Relaxed structures from a DFT study of Ni on Zn's site in Zn2SnO4 (P4122)

They can include metastable forms and reference structures, such as a clean host or a free molecule. Learned potentials proposed many of the starting structures, and made any amorphous part.

A periodic cell (NiO64Sn16Zn31, charge +2), relaxed in DD-RSH-CAM with forces of up to 0.21 eV/Å left:
112
Lattice="6.133 6.133 -8.6148 6.133 -6.133 -8.6148 -6.133 6.133 -8.6148" pbc="T T T"
O 6 4.591 -23.632
Zn 4.757 6.188 -23.47
O 4.524 3.193 -21.637
Sn 3.057 4.665 -21.518
Zn 6.135 4.709 -21.492
O 4.55 6.028 -21.5
O 7.72 3.201 -21.436
O 2.921 4.509 -19.469
Sn 7.565 3.074 -19.394
O 6.224 4.559 -19.427
O 2.867 1.531 -19.258
O 6.217 1.577 -19.324
O 9.062 1.601 -19.259
O 2.931 7.743 -19.274
Zn 4.595 4.624 -18.311
O 7.745 0.101 -17.27
O 1.565 2.893 -17.328
O 7.708 2.962 -17.333
O 1.58 6.225 -17.288
O 1.588 9.068 -17.33
O 4.519 0.1 -17.195
Zn 6.131 1.377 -17.232
Sn 3.124 1.529 -17.242
Sn 9.142 1.528 -17.221
O 4.552 6.236 -17.181
Sn 3.068 7.588 -17.227
O 1.524 0.09 -17.065
O 4.557 2.962 -17.134
Zn 1.556 4.612 -16.145
Zn 1.534 10.524 -16.006
O 9.397 1.531 -15.205
O -0.073 1.554 -15.18
O 3.201 1.6 -15.204
O 3.194 7.734 -15.18
Zn 4.731 -0.001 -15.076
O 6.048 1.576 -15.14
Sn -1.431 3.077 -15.074
Sn 4.699 3.072 -15.073
Zn -1.385 6.147 -15.082
Zn 4.734 6.139 -15.082
O -0.09 7.742 -15.13
Sn -1.467 9.211 -15.076
O 3.199 -1.601 -14.955
O 9.358 -1.545 -14.971
O 3.206 4.534 -14.985
O -0.083 4.555 -15.035
O 6.04 4.558 -15.038
Zn 1.574 1.549 -13.979
Zn 7.67 1.53 -13.986
Zn 1.546 7.67 -13.995
O 4.541 -2.93 -13.022
O 4.55 -0.092 -12.979
O -1.587 3.184 -13.035
O 4.544 3.202 -13.03
Zn 6.13 4.71 -12.972
O -1.583 6.034 -12.986
O 4.558 6.036 -12.969
Sn 3.066 -1.451 -12.906
Zn 6.127 -1.393 -12.933
O 1.573 -0.096 -12.88
O 7.715 -0.1 -12.863
Zn 0.005 4.74 -12.917
Sn 3.063 4.683 -12.941
O 1.581 6.042 -12.87
O 7.719 -2.949 -12.813
O 1.59 3.203 -12.827
O 7.741 3.194 -12.826
Zn 4.585 1.537 -11.856
Zn -1.537 7.662 -11.863
Zn 4.556 7.682 -11.869
Zn -1.544 1.562 -11.801
O 2.926 -1.598 -10.863
O 2.933 4.532 -10.892
O -3.228 4.587 -10.88
Sn 7.562 -3.057 -10.774
O 6.215 -1.577 -10.814
Zn 1.397 0.006 -10.767
Zn 7.516 0.015 -10.767
Sn 1.446 3.066 -10.772
Sn 7.599 3.075 -10.771
O 0.094 4.56 -10.818
O 6.266 4.59 -10.831
Zn 1.401 6.131 -10.774
O 6.204 -4.58 -10.669
O 0.096 1.582 -10.711
O 2.937 1.601 -10.671
O 6.22 1.608 -10.72
Zn 4.598 4.389 -9.842
Zn 4.576 -1.521 -9.703
Zn -1.546 4.58 -9.701
O 4.608 6.223 -8.784
O 1.579 0.103 -8.668
O 1.604 2.945 -8.722
Ni 6.132 -4.575 -8.617
O 4.551 0.093 -8.561
Zn -0.001 1.41 -8.617
Zn 6.132 1.391 -8.617
Sn 3.062 1.454 -8.625
O 4.567 -3.24 -8.521
O -1.605 2.944 -8.512
O 4.543 2.934 -8.517
Zn 1.535 -1.51 -7.539
Zn 1.544 4.581 -7.535
O 3.202 1.61 -6.577
O -0.097 1.582 -6.524
Sn -1.447 3.066 -6.462
O 3.21 -1.624 -6.382
O -0.096 4.561 -6.416
Zn 1.544 1.563 -5.434
Sn 3.076 -1.467 -4.333
O 1.582 -0.105 -4.349
Zn 1.374 0.056 -2.379

A periodic cell (NiO64Sn16Zn31, charge +1, net moment 1 μB), relaxed in DD-RSH-CAM:
112
Lattice="6.133 6.133 -8.6148 6.133 -6.133 -8.6148 -6.133 6.133 -8.6148" pbc="T T T"
Zn 4.714 6.098 -23.726
O 4.525 3.195 -21.641
O 4.553 6.046 -21.619
Zn 6.124 4.726 -21.537
O 7.721 3.2 -21.427
Zn 4.579 7.667 -20.458
O 2.937 4.548 -19.492
Sn 7.582 3.064 -19.38
O 6.226 4.553 -19.433
O 2.898 1.59 -19.266
O 6.215 1.578 -19.32
O 9.058 1.582 -19.28
O 2.926 7.736 -19.282
Zn 4.592 4.605 -18.304
O 7.698 0.076 -17.281
O 7.779 2.93 -17.335
O 1.57 2.951 -17.323
O 1.573 6.24 -17.283
O 1.594 9.093 -17.339
O 4.496 0.09 -17.186
O 10.717 0.101 -17.199
O 1.431 0.226 -17.235
Zn 6.117 1.381 -17.232
Sn 9.195 1.41 -17.244
Sn 3.056 1.487 -17.22
O 4.547 6.235 -17.182
Sn 3.061 7.598 -17.23
O 4.532 2.943 -17.128
Zn 7.672 4.59 -16.163
Zn 1.553 4.62 -16.142
Zn 1.512 10.723 -16.141
O -0.059 1.565 -15.303
O 3.2 1.604 -15.183
O 9.355 1.594 -15.203
O 3.194 7.731 -15.181
Zn 4.722 0 -15.077
O 6.039 1.578 -15.142
Sn -1.461 3.066 -15.083
Sn 4.688 3.075 -15.078
Zn -1.4 6.131 -15.081
Zn 4.73 6.141 -15.077
O -0.098 7.705 -15.127
Sn -1.464 9.183 -15.076
O 3.182 -1.59 -14.978
O -0.098 4.537 -15.035
O 3.206 4.548 -14.97
O 6.043 4.561 -15.028
O -0.111 10.68 -15.028
Zn 1.582 1.542 -14.005
Zn 7.678 1.547 -14.007
Zn 1.543 7.681 -14
O 4.534 -2.938 -13.02
O 4.545 -0.094 -12.976
O -1.589 3.18 -13.049
O 4.541 3.205 -13.031
O -1.585 6.033 -12.973
O 4.557 6.048 -12.954
Sn 3.059 -1.453 -12.927
Sn 9.195 -1.453 -12.93
Zn 6.128 -1.394 -12.931
O 1.567 -0.092 -12.891
O 7.712 -0.093 -12.884
Zn -0.001 4.731 -12.927
Sn 3.066 4.682 -12.922
Zn 6.13 4.737 -12.925
O 1.573 6.036 -12.878
O 7.712 -2.947 -12.798
O 1.587 3.192 -12.832
O 7.733 3.204 -12.824
Zn 4.58 1.548 -11.85
Zn -1.555 7.675 -11.845
Zn 4.55 7.678 -11.836
O 2.936 -1.602 -10.877
O 2.924 4.53 -10.879
O -3.215 4.557 -10.871
Sn 7.596 -3.039 -10.758
O 6.229 -1.574 -10.826
Zn 1.392 0.002 -10.772
Zn 7.535 0.017 -10.778
Sn 1.446 3.056 -10.775
Sn 7.58 3.07 -10.773
O 0.083 4.545 -10.826
O 6.229 4.566 -10.816
Zn 1.381 6.123 -10.78
O 0.084 1.573 -10.728
O 2.926 1.585 -10.673
O 6.221 1.585 -10.724
O 6.194 -4.544 -10.538
Zn 4.596 -1.527 -9.726
Zn -1.551 4.576 -9.695
Zn 4.585 4.575 -9.697
O 1.571 0.087 -8.67
O 1.587 2.923 -8.727
Ni 6.123 -4.631 -8.609
O 4.548 0.076 -8.572
Zn -0.004 1.401 -8.617
Sn 3.058 1.443 -8.625
Zn 6.124 1.402 -8.62
O 4.681 -3.305 -8.547
O -1.599 2.937 -8.509
O 4.533 2.921 -8.512
Zn 1.529 4.562 -7.544
O 3.195 1.58 -6.573
O -0.099 1.583 -6.51
Sn -1.462 3.067 -6.46
O 3.205 -1.609 -6.373
O 3.188 4.525 -6.363
O -0.106 4.556 -6.414
Zn 1.542 1.546 -5.397
Sn 3.061 -1.452 -4.312
O 1.572 -0.082 -4.25
Zn 1.397 -0.002 -2.159

A periodic cell (NiO64Sn16Zn31, charge +1, net moment 3 μB), relaxed in DD-RSH-CAM:
112
Lattice="6.133 6.133 -8.6148 6.133 -6.133 -8.6148 -6.133 6.133 -8.6148" pbc="T T T"
Zn 4.721 6.126 -23.683
O 4.527 3.201 -21.642
O 4.55 6.048 -21.596
Zn 6.127 4.734 -21.533
O 7.717 3.203 -21.431
Zn 4.58 7.676 -20.449
O 2.925 4.531 -19.485
Sn 7.578 3.069 -19.383
O 6.221 4.555 -19.432
O 2.9 1.584 -19.271
O 6.218 1.579 -19.32
O 9.058 1.59 -19.278
O 2.922 7.726 -19.279
Zn 4.587 4.596 -18.306
O 7.731 0.081 -17.278
O 1.499 2.871 -17.316
O 7.752 2.936 -17.334
O 1.574 6.221 -17.282
O 1.59 9.076 -17.337
O 4.522 0.08 -17.188
O 1.474 0.167 -17.246
O 10.78 0.164 -17.215
Zn 6.126 1.377 -17.234
Sn 9.194 1.448 -17.24
Sn 3.061 1.45 -17.226
O 4.546 6.226 -17.183
Sn 3.06 7.585 -17.228
O 4.507 2.934 -17.132
Zn 1.537 4.602 -16.14
Zn 1.525 10.71 -16.143
O -0.063 1.589 -15.257
O 3.196 1.59 -15.188
O 9.355 1.586 -15.196
O 3.195 7.725 -15.181
Zn 4.73 -0.004 -15.074
O 6.038 1.579 -15.146
Sn -1.461 3.075 -15.076
Sn 4.677 3.069 -15.083
Zn -1.401 6.138 -15.079
Zn 4.73 6.136 -15.081
O -0.096 7.714 -15.129
Sn -1.458 9.196 -15.079
O 3.188 -1.592 -14.977
O 9.335 -1.584 -14.979
O -0.101 4.548 -15.03
O 3.193 4.538 -14.976
O 6.035 4.554 -15.034
O -0.109 10.695 -15.029
Zn 1.565 1.547 -14.004
Zn 7.673 1.545 -14.005
Zn 1.543 7.681 -14.001
O 4.535 -2.936 -13.025
O 4.546 -0.092 -12.976
O -1.592 3.188 -13.039
O 4.539 3.203 -13.035
O -1.587 6.038 -12.973
O 4.554 6.045 -12.965
Sn 3.059 -1.451 -12.926
Sn 9.195 -1.451 -12.926
Zn 6.125 -1.394 -12.932
O 1.57 -0.088 -12.886
O 7.71 -0.094 -12.879
Zn -0.002 4.738 -12.921
Sn 3.065 4.682 -12.926
Zn 6.129 4.734 -12.933
O 1.577 6.041 -12.875
O 7.715 -2.944 -12.812
O 1.588 3.198 -12.827
O 7.728 3.202 -12.825
Zn 4.579 1.549 -11.851
Zn -1.549 7.678 -11.847
Zn 4.555 7.68 -11.848
O 2.931 -1.597 -10.875
O 2.936 4.541 -10.875
O -3.212 4.55 -10.874
Sn 7.586 -3.057 -10.774
O 6.225 -1.585 -10.822
Zn 1.391 0.005 -10.772
Zn 7.526 0.008 -10.775
Sn 1.45 3.065 -10.773
Sn 7.58 3.066 -10.773
O 0.091 4.553 -10.821
O 6.232 4.565 -10.821
Zn 1.391 6.129 -10.777
O 0.088 1.581 -10.724
O 2.928 1.592 -10.67
O 6.219 1.583 -10.723
O 6.185 -4.541 -10.594
Zn 4.587 -1.53 -9.714
Zn -1.547 4.568 -9.698
Zn 4.598 4.577 -9.709
O 1.576 0.095 -8.669
O 1.59 2.929 -8.724
Ni 6.128 -4.679 -8.62
O 4.548 0.086 -8.57
Zn -0.006 1.399 -8.618
Zn 6.127 1.398 -8.619
Sn 3.063 1.453 -8.623
O 4.626 -3.266 -8.535
O -1.6 2.929 -8.513
O 4.536 2.941 -8.515
Zn 1.535 -1.536 -7.546
Zn 1.537 4.568 -7.539
O 3.2 1.592 -6.572
O -0.098 1.58 -6.513
Sn -1.46 3.064 -6.464
O 3.199 -1.602 -6.369
O -0.101 4.552 -6.415
Zn 1.542 1.544 -5.403
Sn 3.062 -1.452 -4.312
O 1.574 -0.085 -4.255
Zn 1.403 -0.003 -2.171
